formula	symmetry	system	functional	result
Sr4ZrPb3O12	No. 2	-0.8% biaxial strain in the (010) plane	HSE	calculated smallest direct gap 2.358 eV
Al3BSb4	No. 160	-	GGA-PBEsol	ΔH_f 0.14 eV per atom